First-principles data

According to DFT-PBEsol, cubic Se (selenium) [#221] (under biaxial strain of +3.6% in the (001) plane, other dimensions fixed) has an average distance from each atom to its closest neighbor of 2.786 Å, a min. Se–1NN distance of 2.786 Å and a longest center-to-vertex distance in the Se coordination polyhedron of 2.886 Å.
According to DFT-PBEsol, Cd3Ag2Cu7 [P-4m2] (on the lattice of Au3Ag2Cu7) has an average distance from each atom to its closest neighbor of 2.633 Å and a ⟨d⟩ from the Cd site to its 12 NNs of 2.685 Å.
According to DFT-PBE, KSbO3 [R-3] (on the lattice of AgSbO3) has an average distance from each atom to its closest neighbor of 2.101 Å and a ⟨d⟩ from the K site to its 3 NNs of 2.499 Å.
According to DFT-PBE, Si3Ge2Sn [Imm2] (+1% biaxial strain in the (001) plane, other dimensions held) has an average distance from each atom to its closest neighbor of 2.477 Å, a min. Sn–1NN distance of 2.596 Å and a longest center-to-vertex distance in the Sn coordination polyhedron of 2.631 Å.
According to DFT-r2SCAN, cubic SrO (strontia) [#225] (lattice parameters set to BaO values) has an average distance from each atom to its closest neighbor of 2.772 Å and a ⟨d⟩ from the Sr site to its 6 NNs of 2.772 Å.
At the DFT-r2SCAN level, a sheet of WSeTe (+1.2% biaxial strain in its plane) shows an average distance from each atom to its closest neighbor of 2.604 Å, a thickness between the outermost atoms of 3.720 Å, a min. W–1NN distance of 2.541 Å and a longest center-to-vertex distance in the W coordination polyhedron of 2.733 Å.
According to DFT-PBE, orthorhombic ZrAu2CaSe4 [#44] (lattice parameters set to SrAu2ZrSe4 values) has an average distance from each atom to its closest neighbor of 2.654 Å and a ⟨d⟩ from the Ca site to its 5 NNs of 2.970 Å.
At the DFT-PBEsol level, Sn2C [Imma] (on the lattice of Ge2C) shows an average distance from each atom to its closest neighbor of 1.898 Å and an average distance from the Sn site to its first coordination shell of 2.109 Å.
At the DFT-PBEsol level, a 2D sheet of NiO (nickel(II) oxide) (lattice parameters set to SnO values) shows an average distance from each atom to its closest neighbor of 1.906 Å, a thickness between the outermost atoms of 0.472 Å and a ⟨d⟩ from the Ni site to its 4 NNs of 1.906 Å.
At the DFT (LDA) level, a 2D sheet of ordered Ge0.5Sn0.5FI shows an average distance from each atom to its closest neighbor of 2.633 Å, a thickness between the outermost atoms of 5.908 Å, a lattice constant a of 3.887 Å and a ⟨d⟩ from the Ge site to its 4 NNs of 2.344 Å.
According to DFT-PBE, Hf2NbSiO8 [Cmm2] (on the lattice of Hf2TiSiO8) has an average distance from each atom to its closest neighbor of 1.907 Å and a ⟨d⟩ from the Nb site to its 6 NNs of 2.034 Å.
At the DFT-r2SCAN level, orthorhombic HfSi2 (hafnium disilicide) [#70] (lattice parameters set to TiSi2 values) shows an average distance from each atom to its closest neighbor of 2.521 Å and a ⟨d⟩ from the Hf site to its 10 NNs of 2.676 Å.
According to DFT-PBE, a sheet of TiZrTaSe6 (on the lattice of HfZrTaSe6) has an average distance from each atom to its closest neighbor of 2.620 Å, a thickness between the outermost atoms of 3.147 Å and a ⟨d⟩ from the Ti site to its 6 NNs of 2.609 Å.
According to PBE+D3(BJ), rhombohedral InTe (indium monotelluride) [#160] (lattice parameters set to InSe values) has an average distance from each atom to its closest neighbor of 2.726 Å and a ⟨d⟩ from the Te site to its 3 NNs of 2.771 Å.
At the DFT-PBEsol level, rhombohedral Nb2Hf3CN4 [#166] (+1.8% shear deformation between [1-100] and [0001]) shows an average distance from each atom to its closest neighbor of 2.205 Å, a min. N–1NN distance of 2.209 Å and a longest center-to-vertex distance in the N coordination polyhedron of 2.285 Å.
According to DFT-PBEsol, β-yttrium pyrosilicate [#12] (under biaxial strain of +1.5% in the (100) plane, other dimensions fixed) has an average distance from each atom to its closest neighbor of 1.759 Å, a min. O–1NN distance of 1.644 Å and a longest center-to-vertex distance in the O coordination polyhedron of 1.652 Å.
According to DFT-PBEsol, CdMgTe2 [P3m1] (+1.6% biaxial strain in the (0001) plane, other dimensions held) has an average distance from each atom to its closest neighbor of 2.825 Å, a min. Mg–1NN distance of 2.820 Å and a longest center-to-vertex distance in the Mg coordination polyhedron of 2.821 Å.
According to DFT-PBE, trigonal Al2Ti3V3C4 [#156] (+0.75% shear deformation between [0001] and [1-100]) has an average distance from each atom to its closest neighbor of 2.179 Å, a min. Al–1NN distance of 2.744 Å and a longest center-to-vertex distance in the Al coordination polyhedron of 3.008 Å.
According to DFT-PBEsol, cubic RbCsO [#216] (under biaxial strain of -1.5% in the (001) plane, other dimensions fixed) has an average distance from each atom to its closest neighbor of 2.955 Å, a min. O–1NN distance of 2.955 Å and a longest center-to-vertex distance in the O coordination polyhedron of 2.955 Å.
According to DFT-PBE, a sheet of MoTe2 (+1.5% biaxial strain in its plane) has an average distance from each atom to its closest neighbor of 2.746 Å, a thickness between the outermost atoms of 3.578 Å, a min. Mo–1NN distance of 2.746 Å and a longest center-to-vertex distance in the Mo coordination polyhedron of 2.746 Å.
At the DFT-PBEsol level, NaLaTi2O6 [P4/mmm] (+1.6% uniaxial strain along [110], other dimensions held) shows an average distance from each atom to its closest neighbor of 2.085 Å, a min. Na–1NN distance of 2.723 Å and a longest center-to-vertex distance in the Na coordination polyhedron of 2.853 Å.
At the rVV10 level, orthorhombic Mo2TiReTe8 [#25] (+3.38% shear deformation between [100] and [010]) shows an average distance from each atom to its closest neighbor of 2.756 Å, a min. Re–1NN distance of 2.737 Å and a longest center-to-vertex distance in the Re coordination polyhedron of 2.750 Å.
At the DFT-PBEsol level, monoclinic ordered RbGeBr1.5I1.5 [#8] (lattice parameters set to Cs2Ge2Br3I3 values) shows an average distance from each atom to its closest neighbor of 2.906 Å and a ⟨d⟩ from the Rb site to its 12 NNs of 4.058 Å.
At the DFT-PBEsol level, monoclinic ordered Mg0.5Zn0.5O [#8] (under biaxial strain of +2% in the (010) plane, other dimensions fixed) shows an average distance from each atom to its closest neighbor of 1.994 Å, a min. O–1NN distance of 1.984 Å and a longest center-to-vertex distance in the O coordination polyhedron of 2.017 Å.
According to DFT-PBE, orthorhombic Co2VTi [#25] (lattice parameters set to TiTaCo2 values) has an average distance from each atom to its closest neighbor of 2.543 Å and a ⟨d⟩ from the V site to its 14 NNs of 2.801 Å.
At the DFT-PBE level, orthorhombic TaBiBa2O6 [#25] (ε = +3% along [001], all other strain components zero) shows an average distance from each atom to its closest neighbor of 2.141 Å, a min. Bi–1NN distance of 2.206 Å and a longest center-to-vertex distance in the Bi coordination polyhedron of 2.481 Å.
According to DFT-PBEsol, hexagonal VN (vanadium mononitride) [#194] (under biaxial strain of +1% in the (0001) plane, other dimensions fixed) has an average distance from each atom to its closest neighbor of 2.046 Å, a min. V–1NN distance of 2.046 Å and a longest center-to-vertex distance in the V coordination polyhedron of 2.046 Å.
At the DFT-PBEsol level, monoclinic ordered Sn0.375Ge0.625 [#6] (+3% shear deformation between [100] and [010]) shows an average distance from each atom to its closest neighbor of 2.561 Å, a min. Sn–1NN distance of 2.605 Å and a longest center-to-vertex distance in the Sn coordination polyhedron of 2.772 Å.
According to DFT-PBEsol, CsCl-type ruthenium aluminide (under biaxial strain of +3% in the (001) plane, other dimensions fixed) has an average distance from each atom to its closest neighbor of 2.629 Å, a min. Ru–1NN distance of 2.629 Å and a longest center-to-vertex distance in the Ru coordination polyhedron of 2.629 Å.
According to DFT-PBEsol, tetragonal Ru3NbTa2 [#123] (+2.25% shear deformation between [100] and [001]) has an average distance from each atom to its closest neighbor of 2.668 Å, a min. Ru–1NN distance of 2.622 Å and a longest center-to-vertex distance in the Ru coordination polyhedron of 3.207 Å.
According to DFT-PBEsol, trigonal CoIrMo2 [#156] (under biaxial strain of +1% in the (0001) plane, other dimensions fixed) has an average distance from each atom to its closest neighbor of 2.598 Å, a min. Ir–1NN distance of 2.619 Å and a longest center-to-vertex distance in the Ir coordination polyhedron of 2.737 Å.
At the DFT-PBEsol level, monoclinic Pd3Co5 [#6] (under biaxial strain of +1% in the (100) plane, other dimensions fixed) shows an average distance from each atom to its closest neighbor of 2.481 Å, a min. Pd–1NN distance of 2.546 Å and a longest center-to-vertex distance in the Pd coordination polyhedron of 2.829 Å.